| Compound | Space group | Functional | Excess enthalpy over a mechanical mixture of Fmm2 Ga3AlP2As2 and Fmm2 In3AlP2As2 [meV per atom] |
|---|---|---|---|
| In2GaAlP2As2 | C2 | vdW-DF2 | 3.526 |